Simulation summary

Ho2NdCs3Se6 [C2/m, #12] | r2SCAN+rVV10 | minimum Ho–Se interatomic distance: 2.87 Å | minimum Nd–Se interatomic distance: 2.96 Å | minimum Cs–Se interatomic distance: 3.52 Å